Relaxed structures from a DFT study of Zn on Si's site near the interface of amorphous SiO2 on amorphous InGaZnO4

They can include metastable forms and reference structures, such as a clean host or a free molecule. Learned potentials proposed many of the starting structures, and made any amorphous part.

A periodic cell (Ga20In20O150Si34Zn21), relaxed in r2SCAN:
245
Lattice="11 0 0 0 11 0 0 0 26.3236" pbc="T T T"
O 6.875 4.543 0.046
Si 9.31 10.082 0.101
O 4.726 10.294 0.111
O 7.615 9.966 0.164
O 9.743 0.557 0.44
O 6.704 1.891 0.407
O 1.544 7.476 0.534
Zn 8.829 2.158 0.627
O 4.625 3.76 0.587
Zn 0.443 5.788 0.599
Ga 6.279 0.154 0.736
O 2.152 2.5 0.746
O 2.071 10.418 0.828
In 5.404 5.807 0.949
O 9.539 6.034 1.009
O 6.637 7.485 1.174
O 9.995 9.049 1.18
In 8.634 7.584 1.919
Ga 0.934 8.741 1.903
Zn 3.012 3.881 1.986
In 1.91 1.006 2.218
O 9.064 3.235 2.205
O 1.077 4.738 2.203
O 6.088 10.788 2.506
O 4.328 5.41 2.703
Zn 4.646 9.379 2.701
O 2.736 8.463 2.836
Ga 10.709 3.617 2.884
O 10.978 7.49 3.09
O 6.033 2.85 3.177
O 0.754 10.253 3.161
O 3.535 10.936 3.329
O 0.473 2.025 3.353
O 3.171 2.543 3.453
Zn 7.889 2.489 3.505
O 8.18 8.547 3.702
Ga 5.591 4.519 3.799
Zn 3.692 7.004 3.756
O 7.052 5.64 3.933
Zn 0.827 5.922 3.902
Zn 7.432 10.294 3.884
In 5.064 1.209 4.015
Ga 2.276 9.841 4.158
O 8.584 0.828 4.255
O 5.165 8.228 4.264
O 10.391 4.541 4.519
In 10.67 0.616 4.685
In 9.987 8.183 4.802
O 2.443 6.143 4.936
Zn 6.856 7.408 4.899
Ga 2.602 2.217 5.184
O 6.189 10.896 5.298
O 1.79 0.571 5.412
In 8.432 4.947 5.4
O 4.808 4.593 5.462
O 7.321 3.156 5.593
O 2.7 9.013 5.713
O 10.61 9.84 5.778
O 4.304 1.895 5.936
O 8.63 6.965 5.891
Zn 5.055 9.316 5.976
O 0.221 7.007 6.112
O 10.122 1.886 6.315
O 1.911 3.564 6.283
Zn 10.913 3.672 6.346
Ga 3.194 4.993 6.282
In 7.941 1.24 6.378
Ga 1.922 7.535 6.517
Ga 5.671 3.512 6.751
O 6.25 7.944 6.938
O 9.474 4.767 7.308
In 2.076 10.498 7.26
O 3.045 6.395 7.442
Ga 10.028 6.631 7.519
O 8.221 10.503 7.47
O 4.298 10.153 7.591
Ga 4.586 0.968 7.686
O 6.195 1.85 7.659
O 6.631 4.912 7.679
Zn 10.093 9.833 7.659
O 4.048 3.92 7.9
Ga 7.551 8.839 7.875
O 1.607 8.625 8.173
O 2.828 1.27 8.258
Zn 10.412 1.669 8.32
O 9.246 8.134 8.322
O 0.39 0.024 8.428
Ga 2.441 3.051 8.442
Zn 5.697 6.615 8.372
O 8.539 2.198 8.516
Ga 8.008 4.023 8.61
O 0.6 3.258 8.715
O 0.382 6.157 8.779
In 2.318 6.948 9.396
Ga 6.91 1.447 9.505
O 4.379 7.638 9.469
O 6.889 9.105 9.593
O 5.136 0.691 9.729
Ga 10.809 4.66 9.666
Zn 4.896 4.123 9.826
In 4.806 9.6 9.783
O 6.679 3.304 9.945
O 8.968 4.921 9.941
Zn 0.99 9.641 9.94
O 3.181 3.061 10.237
O 6.305 6.139 10.422
O 3.547 5.566 10.557
O 2.863 10.131 10.726
O 10.326 10.308 10.708
In 3.165 1.139 10.896
In 8.481 9.414 10.865
O 7.796 0.713 11.009
O 1.431 8.016 11.071
Ga 7.947 5.892 11.209
O 9.845 2.618 11.348
O 0.654 4.976 11.265
Ga 4.798 6.749 11.334
Ga 10.52 0.916 11.62
Zn 2.497 4.279 11.568
O 9.012 7.331 11.62
In 7.82 2.83 11.812
O 1.256 1.524 11.865
O 4.756 8.545 11.994
O 5.753 2.583 12.343
In 0.203 6.882 12.312
Zn 10.888 3.753 12.614
O 7.592 4.762 12.62
In 2.694 8.972 12.717
O 7.624 9.43 12.799
O 3.639 1.133 12.979
O 4.534 5.779 13.089
O 9.914 0.09 13.227
Zn 7.896 0.297 13.264
O 2.183 6.957 13.415
O 5.947 0.133 13.532
Si 5.138 1.561 13.48
O 2.409 4.242 13.46
O 10.464 8.463 13.535
Ga 5.749 9.199 13.499
O 10.398 5.419 13.559
Zn 8.539 7.858 13.613
O 1.353 10.303 13.78
In 1.787 1.577 13.948
O 8.225 2.11 13.894
In 5.932 4.292 13.905
Si 3.071 5.672 13.918
Si 10.78 9.953 14.041
O 10.889 2.579 14.145
O 6.653 7.706 14.181
O 4.062 9.255 14.488
O 5.17 2.515 14.765
Si 9.444 2.539 14.903
Si 9.849 5.448 15.085
O 8.879 6.73 15.199
O 9.082 4.047 15.391
O 3.322 5.694 15.519
O 10.243 10.073 15.572
O 6.065 5.264 15.668
Zn 7.038 6.784 15.801
O 2.233 1.848 15.865
O 0.092 5.563 16.102
Si 4.093 9.644 16.088
O 9.59 1.557 16.175
O 5.349 10.65 16.236
Si 9.43 0.009 16.615
O 2.766 10.383 16.636
O 7.845 10.693 16.599
O 4.395 3.733 17.025
Si 3.556 5.104 17.016
O 4.423 8.37 17.002
Si 2.512 0.932 17.134
Si 6.453 0.181 17.278
O 6.318 1.789 17.421
O 6.776 7.176 17.546
Si 0.577 5.432 17.621
O 2.075 4.828 17.65
Si 4.961 2.537 17.933
O 3.804 1.407 18.008
Si 5.259 7.411 18.014
O 4.323 6.094 18.054
O 9.99 10.742 18.096
O 1.277 0.997 18.172
O 0.583 6.934 18.247
O 10.557 4.513 18.491
O 6.284 10.53 18.757
Si 10.94 0.7 18.993
O 10.062 2.032 19.279
O 5.326 3.123 19.407
O 5.52 8.103 19.474
O 2.546 8.114 19.623
Si 1.111 7.355 19.701
Si 10.314 3.544 19.76
Si 5.721 9.645 19.974
O 0.313 10.993 20.386
O 3.09 3.998 20.454
O 0.084 8.361 20.452
O 4.212 10.012 20.46
O 1.303 6.018 20.582
O 0.623 3.498 20.699
Si 4.674 3.861 20.668
O 9.082 4.069 20.7
O 5.224 5.375 20.875
Si 3.242 8.805 20.924
Si 1.739 4.563 21.105
Si 0.523 9.687 21.293
O 6.632 9.821 21.292
O 3.965 7.638 21.805
O 2.057 9.491 21.781
O 4.951 3.018 22.02
Si 4.964 6.403 22.095
Si 8.795 3.941 22.286
O 6.425 6.968 22.453
O 7.525 2.99 22.555
O 10.683 9.863 22.637
O 1.89 4.704 22.705
Si 6.646 10.367 22.833
O 5.984 0.839 22.95
O 8.84 8.031 22.869
Si 6.072 2.438 23.019
O 10.134 3.419 23.025
O 8.49 5.391 23.015
Si 7.806 6.86 23.236
O 8.22 10.589 23.187
O 4.35 5.535 23.351
Si 9.357 9.477 23.421
Si 2.896 5.04 23.908
O 5.963 9.355 23.87
O 5.753 2.936 24.533
Si 10.547 3.429 24.595
O 2.344 6.327 24.745
O 0.712 2.338 24.847
O 2.945 3.676 24.801
O 7.542 6.899 24.85
O 9.705 9.426 24.993
O 2.824 9.071 25.097
O 2.969 0.906 25.15
O 10.885 4.921 25.191
O 9.111 3.165 25.348
Si 2.224 2.354 25.45
In 8.691 5.262 25.656
Si 2.742 7.558 25.722
In 6.162 8.443 25.657
Si 3.134 10.459 25.92
Si 5.931 3.219 26.113
O 4.295 7.266 26.203

A periodic cell (Ga20In20O150Si34Zn21, net moment 2 μB), relaxed in r2SCAN:
245
Lattice="11 0 0 0 11 0 0 0 26.3236" pbc="T T T"
O 6.882 4.543 0.049
Si 9.323 10.088 0.096
O 4.722 10.286 0.139
O 7.626 9.965 0.151
O 6.704 1.889 0.394
O 9.746 0.558 0.466
O 1.552 7.464 0.537
Zn 8.828 2.159 0.635
O 4.631 3.761 0.588
Zn 0.452 5.779 0.606
Ga 6.287 0.15 0.734
O 2.153 2.491 0.75
O 2.061 10.407 0.83
In 5.415 5.805 0.961
O 9.549 6.026 1.019
O 6.65 7.483 1.181
O 10.007 9.039 1.162
In 8.651 7.583 1.925
Ga 0.942 8.741 1.899
Zn 3.019 3.875 1.987
In 1.907 0.999 2.221
O 9.07 3.234 2.213
O 1.084 4.733 2.211
O 6.1 10.79 2.504
O 4.335 5.406 2.709
Zn 4.651 9.381 2.689
O 2.735 8.46 2.836
Ga 10.714 3.616 2.894
O 10.978 7.49 3.091
O 6.041 2.85 3.178
O 0.755 10.251 3.164
O 3.538 10.93 3.323
O 0.482 2.025 3.367
O 3.179 2.537 3.451
Zn 7.895 2.487 3.515
O 8.19 8.547 3.708
Ga 5.6 4.516 3.805
Zn 3.695 7.003 3.756
O 7.06 5.64 3.941
Zn 0.831 5.923 3.905
Zn 7.435 10.291 3.889
In 5.067 1.207 4.009
Ga 2.279 9.837 4.16
O 8.59 0.823 4.261
O 5.168 8.228 4.251
O 10.394 4.544 4.526
In 10.676 0.61 4.692
In 9.996 8.183 4.81
O 2.448 6.142 4.94
Zn 6.858 7.409 4.896
Ga 2.606 2.213 5.18
O 6.182 10.892 5.293
O 1.801 0.565 5.411
In 8.436 4.952 5.413
O 4.815 4.593 5.466
O 7.327 3.157 5.593
O 2.706 9.004 5.713
O 10.642 9.832 5.787
O 4.309 1.895 5.933
O 8.636 6.973 5.907
Zn 5.05 9.311 5.967
O 0.226 7.003 6.121
O 10.129 1.885 6.318
O 1.919 3.56 6.282
Ga 3.2 4.991 6.282
In 7.949 1.243 6.38
Zn 10.919 3.67 6.352
Ga 1.927 7.53 6.526
Ga 5.675 3.506 6.753
O 6.246 7.932 6.926
O 9.481 4.767 7.316
In 2.075 10.491 7.259
O 8.233 10.481 7.424
O 3.042 6.383 7.452
Ga 10.034 6.633 7.53
O 4.299 10.145 7.587
Ga 4.587 0.96 7.676
O 6.196 1.84 7.656
O 6.643 4.906 7.678
Zn 10.097 9.832 7.664
O 4.056 3.913 7.903
Ga 7.553 8.832 7.851
O 1.62 8.617 8.181
O 2.83 1.264 8.255
Zn 10.412 1.664 8.326
O 9.245 8.132 8.345
O 0.395 0.022 8.429
Ga 2.443 3.046 8.431
Zn 5.721 6.607 8.379
O 8.535 2.183 8.511
Ga 8.011 4.01 8.613
O 0.602 3.257 8.697
O 0.387 6.161 8.791
In 2.334 6.936 9.411
Ga 6.901 1.434 9.507
O 4.395 7.627 9.477
O 6.891 9.11 9.565
O 5.128 0.685 9.722
Ga 10.819 4.654 9.659
Zn 4.889 4.102 9.829
In 4.812 9.595 9.775
O 6.675 3.298 9.942
O 8.979 4.893 9.947
Zn 0.993 9.619 9.935
O 3.17 3.055 10.233
O 6.344 6.16 10.421
O 3.58 5.559 10.587
O 2.864 10.109 10.708
O 10.321 10.27 10.692
In 8.505 9.315 10.835
In 3.147 1.123 10.871
O 7.785 0.697 11.005
O 1.437 7.998 11.084
Ga 7.966 5.857 11.225
O 9.839 2.579 11.312
O 0.67 4.952 11.259
Ga 4.836 6.755 11.333
Ga 10.512 0.879 11.608
Zn 2.504 4.269 11.576
O 9.043 7.283 11.636
In 7.817 2.794 11.801
O 1.247 1.501 11.851
O 4.752 8.532 12.022
O 5.736 2.517 12.323
In 0.215 6.859 12.322
Zn 10.873 3.711 12.575
O 7.579 4.72 12.62
In 2.692 8.98 12.716
O 7.599 9.362 12.734
O 3.618 1.046 12.955
O 4.632 5.774 13.121
O 9.886 0.049 13.204
Zn 7.875 0.258 13.181
O 2.237 6.947 13.412
Si 5.105 1.509 13.47
O 2.487 4.25 13.467
Ga 5.718 9.21 13.542
O 5.947 0.103 13.551
O 10.449 5.376 13.555
O 10.461 8.431 13.556
Zn 8.525 7.882 13.669
O 1.326 10.298 13.776
In 1.788 1.558 13.943
O 8.197 2.08 13.877
In 5.904 4.179 13.868
Si 3.143 5.678 13.907
Si 10.756 9.934 14.04
O 10.861 2.521 14.091
O 6.651 7.84 14.336
O 4.012 9.269 14.514
O 5.07 2.464 14.744
Si 9.43 2.496 14.871
Si 9.87 5.412 15.065
O 8.855 6.657 15.162
O 9.114 4.009 15.376
O 3.497 5.719 15.497
O 10.194 10.044 15.563
O 6.643 4.818 15.716
O 2.144 2.1 15.832
Zn 7.051 6.657 15.859
O 0.094 5.559 16.106
Si 3.971 9.743 16.091
O 9.575 1.529 16.154
O 5.318 10.61 16.292
O 2.677 10.635 16.456
Si 9.411 10.991 16.621
O 7.83 10.683 16.672
O 4.529 3.849 17.008
Si 3.591 5.153 17.018
Si 2.455 1.143 17.065
O 6.501 7.695 17.228
O 4 8.537 17.153
Si 6.426 0.171 17.312
O 6.311 1.788 17.406
O 2.112 4.851 17.611
Si 0.593 5.419 17.617
O 3.76 1.553 17.945
Si 4.993 2.597 17.906
O 4.358 6.181 18.007
Si 5.083 7.625 17.954
O 1.241 1.156 18.128
O 10.035 10.741 18.082
O 0.585 6.912 18.265
O 10.605 4.467 18.489
O 6.218 10.602 18.82
Si 10.957 0.725 18.974
O 10.031 2.01 19.333
O 5.341 3.153 19.398
O 5.46 8.15 19.461
Si 1.084 7.338 19.729
O 2.529 8.077 19.685
Si 10.333 3.525 19.777
Si 5.668 9.673 20.01
O 0.425 10.98 20.32
O 3.101 4.051 20.433
O 0.053 8.363 20.448
O 4.162 10.018 20.53
O 1.237 5.998 20.615
O 0.649 3.462 20.709
Si 4.684 3.884 20.661
O 9.11 4.093 20.706
O 5.248 5.389 20.89
Si 3.217 8.785 20.982
Si 1.74 4.556 21.114
Si 0.512 9.694 21.274
O 6.597 9.814 21.322
O 2.013 9.439 21.838
O 3.966 7.628 21.852
O 4.943 3.026 22.009
Si 4.979 6.401 22.121
Si 8.8 3.95 22.288
O 7.52 3.006 22.538
O 6.435 6.981 22.479
O 10.613 9.948 22.567
O 1.914 4.685 22.711
O 8.85 8.047 22.878
Si 6.606 10.373 22.858
O 5.961 0.854 22.952
Si 6.067 2.453 23.011
O 10.134 3.415 23.03
O 8.503 5.4 23.02
Si 7.824 6.87 23.248
O 8.174 10.593 23.228
O 4.373 5.519 23.37
Si 9.344 9.509 23.414
Si 2.915 5.024 23.918
O 5.912 9.371 23.898
O 5.76 2.956 24.526
Si 10.55 3.422 24.6
O 0.715 2.33 24.849
O 2.954 3.66 24.808
O 2.359 6.312 24.751
O 7.566 6.909 24.862
O 9.742 9.469 24.975
O 2.831 9.059 25.105
O 2.97 0.892 25.158
O 10.892 4.913 25.195
O 9.114 3.16 25.352
Si 2.227 2.341 25.455
In 8.7 5.259 25.665
Si 2.751 7.546 25.728
In 6.167 8.438 25.666
Si 3.134 10.447 25.93
Si 5.935 3.222 26.109
O 4.304 7.258 26.213

A periodic cell (Ga20In20O150Si34Zn21, charge -1, net moment 1 μB), relaxed in r2SCAN:
245
Lattice="11 0 0 0 11 0 0 0 26.3236" pbc="T T T"
Si 9.325 10.088 0.093
O 4.776 10.317 0.055
O 7.632 9.979 0.165
O 9.763 0.565 0.412
O 6.74 1.909 0.42
O 1.566 7.495 0.525
Zn 8.864 2.168 0.645
O 4.655 3.76 0.585
Zn 0.467 5.801 0.601
Ga 6.301 0.171 0.741
O 2.187 2.521 0.749
O 2.134 10.454 0.831
In 5.425 5.809 0.948
O 9.562 6.054 0.993
O 6.673 7.475 1.147
O 10.016 9.055 1.164
In 8.658 7.589 1.931
Ga 0.948 8.74 1.925
Zn 3.023 3.906 2.011
In 1.942 1.02 2.229
O 9.077 3.282 2.193
O 1.092 4.762 2.198
O 6.083 10.808 2.504
O 4.345 5.427 2.701
Zn 4.652 9.406 2.746
O 2.739 8.482 2.842
Ga 10.726 3.645 2.883
O 10.967 7.503 3.092
O 6.027 2.886 3.188
O 0.76 10.261 3.163
O 0.468 2.033 3.313
O 3.545 10.946 3.381
O 3.163 2.545 3.452
Zn 7.887 2.558 3.499
O 8.181 8.588 3.679
Ga 5.611 4.56 3.823
Zn 3.697 7.027 3.777
O 7.075 5.675 3.917
Zn 0.826 5.951 3.936
Zn 7.465 10.344 3.87
In 5.077 1.241 4.046
O 8.586 0.9 4.232
Ga 2.268 9.85 4.188
O 5.163 8.255 4.284
O 10.413 4.56 4.516
In 10.667 0.666 4.682
In 9.981 8.226 4.807
O 2.463 6.127 4.911
Zn 6.876 7.445 4.915
Ga 2.59 2.211 5.19
O 6.242 10.941 5.294
O 1.763 0.57 5.423
In 8.469 4.98 5.406
O 4.837 4.655 5.491
O 7.329 3.227 5.599
O 2.611 8.998 5.737
O 10.415 9.93 5.787
O 4.281 1.915 5.932
O 8.639 6.983 5.86
Zn 5.101 9.36 5.992
O 0.204 7.048 6.103
O 10.134 1.94 6.308
O 1.917 3.567 6.263
Ga 3.179 5.001 6.263
In 7.962 1.297 6.372
Zn 10.937 3.722 6.388
Ga 1.867 7.567 6.628
Ga 5.695 3.602 6.806
O 6.325 8.024 6.898
O 9.509 4.831 7.333
In 2.081 10.533 7.304
O 2.79 6.26 7.501
Ga 10.032 6.699 7.54
O 4.258 10.229 7.5
O 6.191 1.912 7.618
Ga 4.578 1.018 7.695
O 6.672 4.987 7.742
Zn 10.028 9.956 7.701
O 8.119 10.652 7.659
O 4.091 3.984 7.921
Ga 7.538 8.916 7.938
O 1.603 8.669 8.225
O 2.821 1.343 8.298
Zn 10.437 1.752 8.345
O 9.246 8.221 8.265
O 0.377 0.087 8.438
Zn 5.767 6.647 8.408
O 8.56 2.263 8.474
Ga 2.493 3.139 8.479
O 0.639 3.356 8.702
Ga 8.018 4.048 8.672
O 0.347 6.315 8.865
O 4.367 7.719 9.063
Ga 6.925 1.415 9.397
In 2.442 6.995 9.489
O 5.135 0.66 9.65
Ga 10.83 4.763 9.641
O 6.881 9.004 9.673
In 4.791 9.549 9.789
Zn 4.967 4.276 9.944
O 6.684 3.272 9.955
O 8.993 4.914 9.989
Zn 0.957 9.618 9.953
O 3.237 3.145 10.271
O 6.297 6.094 10.602
O 2.845 10.145 10.641
In 3.134 1.159 10.819
O 3.68 5.731 10.773
O 10.326 10.279 10.761
O 7.741 0.636 10.875
In 8.41 9.521 10.983
O 1.456 8.022 11.128
O 0.654 4.97 11.274
Ga 7.976 5.808 11.321
O 9.804 2.516 11.358
Zn 2.508 4.373 11.565
O 9.042 7.275 11.649
Ga 10.562 0.865 11.703
O 1.264 1.575 11.849
In 7.785 2.616 11.799
Ga 5.07 6.622 11.92
O 4.671 8.516 11.915
In 0.21 6.868 12.329
O 5.75 2.4 12.383
Zn 10.772 3.748 12.555
O 7.62 4.559 12.646
In 2.684 8.963 12.712
O 3.58 0.984 12.915
O 7.673 9.397 12.965
O 9.913 0.046 13.292
O 4.541 5.359 13.28
O 2.267 6.785 13.379
Ga 5.758 9.075 13.424
Si 5.059 1.375 13.475
O 2.306 4.074 13.485
O 10.394 5.402 13.581
O 6.325 7.277 13.556
Zn 8.553 7.764 13.564
O 10.525 8.408 13.616
O 5.902 10.99 13.568
Zn 7.889 0.169 13.72
O 1.378 10.288 13.737
In 1.858 1.816 13.917
O 8.152 2.058 14.022
In 6.024 3.932 13.976
Si 3.026 5.473 13.977
O 10.823 2.564 14.088
Si 10.831 9.919 14.067
O 4.077 9.133 14.493
O 4.979 2.294 14.779
Si 9.443 2.527 14.932
Si 9.783 5.46 15.082
O 8.717 6.664 15.143
O 9.082 4.031 15.428
Zn 6.763 6.616 15.406
O 3.299 5.606 15.56
O 10.315 10.064 15.618
O 6.599 4.735 15.794
O 2.05 2.113 15.894
Si 3.98 9.686 16.041
O 0.011 5.627 16.129
O 9.662 1.562 16.213
O 5.332 10.543 16.274
O 2.7 10.632 16.312
O 7.855 10.751 16.461
Si 9.459 0.007 16.61
O 6.337 7.684 16.831
Si 2.426 1.071 17.034
O 4.428 3.788 17.056
Si 3.507 5.105 17.081
Si 6.461 0.15 17.226
O 3.909 8.55 17.179
O 6.277 1.759 17.365
Si 0.517 5.455 17.635
O 2.026 4.856 17.708
Si 5.091 7.599 17.794
O 3.73 1.46 17.939
Si 4.946 2.523 17.905
O 4.338 6.165 17.969
O 1.23 0.956 18.124
O 9.915 10.734 18.13
O 0.528 6.945 18.287
O 10.518 4.511 18.503
O 6.401 10.557 18.736
Si 10.915 0.683 18.987
O 10.056 2.023 19.297
O 5.605 8.1 19.284
O 5.317 3.056 19.403
O 2.549 8.079 19.624
Si 1.109 7.345 19.725
Si 10.311 3.535 19.77
Si 5.788 9.602 19.881
O 4.271 9.977 20.358
O 0.323 10.987 20.379
O 3.103 3.986 20.452
O 0.111 8.36 20.498
O 1.303 6.002 20.595
O 0.633 3.488 20.692
Si 4.689 3.826 20.659
O 9.088 4.06 20.721
O 5.251 5.338 20.849
Si 3.292 8.803 20.873
Si 1.752 4.549 21.105
O 6.658 9.746 21.238
Si 0.576 9.698 21.301
O 4.037 7.642 21.747
O 2.129 9.523 21.74
O 4.966 2.996 22.02
Si 5.007 6.387 22.055
Si 8.813 3.93 22.307
O 6.477 6.931 22.408
O 7.539 2.986 22.579
O 1.91 4.693 22.704
O 10.761 9.856 22.666
O 8.892 8.018 22.845
Si 6.692 10.329 22.766
O 6.024 0.802 22.878
Si 6.088 2.401 23.01
O 10.157 3.404 23.033
O 8.528 5.383 23.035
O 8.271 10.575 23.093
Si 7.843 6.861 23.223
O 4.371 5.545 23.318
Si 9.399 9.471 23.395
O 6.038 9.325 23.829
Si 2.92 5.061 23.897
O 5.752 2.86 24.533
Si 10.579 3.441 24.604
O 2.373 6.362 24.715
O 0.751 2.358 24.85
O 2.976 3.71 24.807
O 7.571 6.918 24.831
O 9.696 9.433 24.976
O 3.005 0.935 25.138
O 2.848 9.097 25.092
O 10.917 4.938 25.18
O 9.149 3.177 25.362
Si 2.262 2.381 25.457
In 8.713 5.276 25.648
In 6.189 8.457 25.649
Si 2.766 7.581 25.715
Si 3.173 10.488 25.91
Si 5.95 3.214 26.1
O 4.318 7.278 26.194
O 6.879 4.557 26.301

A periodic cell (Ga20In20O150Si34Zn21, charge -1, net moment 1 μB), relaxed in r2SCAN:
245
Lattice="11 0 0 0 11 0 0 0 26.3236" pbc="T T T"
O 6.886 4.545 0.054
Si 9.314 10.077 0.094
O 4.735 10.3 0.088
O 7.619 9.965 0.152
O 9.748 0.556 0.412
O 6.71 1.89 0.401
O 1.543 7.478 0.526
Zn 8.834 2.153 0.624
O 4.631 3.762 0.576
Zn 0.447 5.785 0.596
Ga 6.282 0.152 0.729
O 2.16 2.502 0.732
O 2.081 10.428 0.813
In 5.408 5.806 0.956
O 9.543 6.036 0.994
O 6.646 7.48 1.166
O 9.994 9.049 1.178
In 8.642 7.577 1.92
Ga 0.933 8.727 1.909
Zn 3.001 3.883 1.987
In 1.914 1.005 2.208
O 9.048 3.24 2.192
O 1.069 4.735 2.193
O 6.088 10.777 2.493
O 4.316 5.403 2.695
Zn 4.651 9.37 2.712
O 2.733 8.458 2.828
Ga 10.698 3.614 2.87
O 10.965 7.479 3.08
O 0.753 10.243 3.146
O 6.016 2.843 3.155
O 0.445 2.007 3.305
O 3.538 10.928 3.315
O 3.149 2.532 3.438
Zn 7.876 2.494 3.502
O 8.175 8.55 3.689
Ga 5.582 4.51 3.792
Zn 3.682 6.999 3.76
O 7.042 5.632 3.911
Zn 0.808 5.914 3.921
Zn 7.43 10.293 3.88
In 5.062 1.201 4.01
O 8.579 0.829 4.241
Ga 2.273 9.846 4.154
O 5.161 8.213 4.263
O 10.381 4.529 4.502
In 10.668 0.615 4.668
In 9.979 8.189 4.795
O 2.439 6.129 4.925
Zn 6.854 7.4 4.9
Ga 2.598 2.211 5.182
O 6.179 10.88 5.28
O 1.787 0.559 5.384
In 8.423 4.936 5.389
O 4.799 4.589 5.452
O 7.313 3.147 5.559
O 2.681 9.003 5.7
O 10.595 9.846 5.77
O 4.301 1.894 5.913
O 8.623 6.954 5.851
Zn 5.059 9.306 5.983
O 0.219 6.999 6.081
O 10.139 1.875 6.301
O 1.899 3.569 6.251
Ga 3.185 4.987 6.282
In 7.961 1.247 6.373
Zn 10.911 3.664 6.35
Ga 1.912 7.533 6.522
Ga 5.656 3.505 6.742
O 6.256 7.938 6.94
O 9.481 4.771 7.281
In 2.049 10.488 7.254
O 3.041 6.394 7.434
Ga 10.03 6.625 7.496
O 8.198 10.503 7.47
O 6.176 1.831 7.614
O 6.633 4.909 7.647
O 4.274 10.137 7.573
Ga 4.558 0.951 7.682
Zn 10.074 9.833 7.658
O 4.037 3.918 7.891
Ga 7.544 8.836 7.903
O 2.793 1.277 8.183
O 1.593 8.618 8.163
Zn 10.402 1.665 8.34
O 9.248 8.124 8.272
O 0.368 0.013 8.431
O 8.531 2.218 8.444
Zn 5.7 6.604 8.377
Ga 2.442 3.042 8.457
Ga 7.99 4.023 8.608
O 0.598 3.262 8.703
O 0.396 6.158 8.744
Ga 6.875 1.443 9.423
In 2.322 6.958 9.4
O 4.386 7.624 9.462
Ga 10.804 4.678 9.634
O 6.885 9.074 9.617
O 5.084 0.693 9.679
In 4.8 9.59 9.799
O 6.665 3.286 9.913
Zn 4.893 4.122 9.851
O 8.97 4.923 9.908
Zn 0.978 9.647 9.974
O 3.187 3.039 10.234
O 6.289 6.083 10.431
O 3.521 5.559 10.563
O 2.86 10.135 10.716
O 10.345 10.332 10.77
O 7.732 0.674 10.861
In 8.429 9.547 10.94
In 3.184 1.132 10.965
O 1.434 8.004 11.072
Ga 7.949 5.856 11.219
O 9.808 2.541 11.34
O 0.609 4.969 11.258
Ga 4.797 6.724 11.351
Zn 2.425 4.268 11.533
O 9.001 7.304 11.621
Ga 10.594 0.905 11.734
In 7.781 2.66 11.805
O 1.293 1.618 11.905
O 4.741 8.521 11.996
O 5.738 2.484 12.32
In 0.168 6.899 12.311
Zn 10.693 3.786 12.563
O 7.638 4.638 12.566
In 2.7 8.944 12.758
O 7.651 9.46 12.851
O 3.626 1.114 13.039
O 4.555 5.676 13.06
O 9.942 0.095 13.309
O 2.211 6.865 13.38
Si 5.143 1.516 13.519
O 2.445 4.15 13.454
Ga 5.783 9.123 13.528
O 5.931 0.091 13.619
Zn 7.913 0.212 13.623
O 10.401 5.425 13.577
Zn 8.517 7.807 13.616
O 10.466 8.449 13.559
O 1.385 10.255 13.746
In 5.992 4.232 13.868
Si 3.108 5.603 13.902
In 1.895 1.958 13.966
O 8.217 2.097 13.961
O 10.865 2.626 14.113
O 6.584 7.577 14.116
Si 10.831 9.93 14.064
O 4.066 9.199 14.516
O 5.164 2.513 14.764
Si 9.46 2.554 14.932
Si 9.873 5.461 15.117
O 8.931 6.738 15.268
O 9.107 4.055 15.44
O 3.392 5.632 15.493
O 6.204 5.229 15.623
O 10.298 10.054 15.61
Zn 7.09 6.866 15.833
O 2.154 2.085 15.937
O 0.164 5.531 16.094
Si 4.02 9.686 16.085
O 9.651 1.554 16.189
O 5.354 10.582 16.285
O 2.721 10.573 16.456
Si 9.466 0.003 16.62
O 7.868 10.722 16.563
Si 3.637 5.128 17.02
Si 2.48 1.055 17.102
O 4.469 3.758 17.071
O 4.093 8.491 17.154
Si 6.468 0.139 17.29
O 6.32 1.752 17.432
O 6.646 7.715 17.374
Si 0.637 5.442 17.616
O 2.157 4.899 17.681
Si 4.983 2.526 17.948
O 3.785 1.441 18.003
O 4.454 6.146 17.975
Si 5.192 7.592 17.969
O 9.98 10.746 18.123
O 1.266 1.023 18.171
O 0.588 6.943 18.253
O 10.627 4.503 18.489
O 6.313 10.532 18.792
Si 10.941 0.708 19
O 10.062 2.038 19.305
O 5.353 3.086 19.438
O 5.428 8.123 19.517
O 2.547 8.127 19.648
Si 1.117 7.362 19.706
Si 10.344 3.551 19.759
Si 5.713 9.65 19.996
O 3.102 3.995 20.445
O 0.335 10.997 20.387
O 0.086 8.363 20.463
O 4.218 10.052 20.522
O 1.31 6.019 20.582
O 0.64 3.495 20.716
Si 4.685 3.852 20.672
O 9.107 4.097 20.689
O 5.226 5.37 20.881
Si 3.257 8.817 20.942
Si 1.757 4.567 21.1
Si 0.533 9.691 21.296
O 6.646 9.814 21.308
O 3.957 7.639 21.835
O 2.059 9.489 21.8
O 4.944 3.022 22.039
Si 4.969 6.409 22.091
Si 8.803 3.95 22.27
O 6.434 6.974 22.437
O 7.528 3 22.526
O 10.68 9.877 22.634
O 1.915 4.713 22.699
Si 6.651 10.368 22.841
O 8.847 8.032 22.864
O 5.998 0.844 22.955
Si 6.083 2.444 23.016
O 10.135 3.42 23.017
O 8.496 5.394 23.008
Si 7.809 6.863 23.227
O 8.222 10.588 23.209
O 4.374 5.541 23.361
Si 9.363 9.476 23.421
Si 2.917 5.043 23.906
O 5.96 9.357 23.875
O 5.782 2.946 24.531
Si 10.552 3.431 24.587
O 2.356 6.324 24.746
O 0.722 2.344 24.833
O 2.96 3.675 24.791
O 7.542 6.896 24.84
O 9.716 9.41 24.991
O 2.975 0.907 25.131
O 2.83 9.07 25.09
O 10.889 4.923 25.179
O 9.119 3.163 25.342
Si 2.234 2.356 25.438
In 8.694 5.261 25.646
Si 2.747 7.56 25.721
In 6.163 8.441 25.657
Si 3.141 10.463 25.907
Si 5.942 3.222 26.113
O 4.298 7.269 26.21
